Crystal, Space group, Case, Functional, Remark, E_form [eV/atom]
SrFeP, "P4/nmm, No. 129", -, r²SCAN+rVV10, -, -0.73
LaBiSn2O7, "Fd-3m, No. 227", random mixed crystal, r²SCAN, "The cell didn't keep the structure that is given, since the atoms of one kind of site moved 0.26 Å together, so its values are those of a distorted form", -2.22
Sr4Ti5Si4O22, C2/m, -, r²SCAN, -, -3.31
Zr0.486Ce0.514O2, "Fm-3m, No. 225", random mixed crystal, r²SCAN, -, -3.67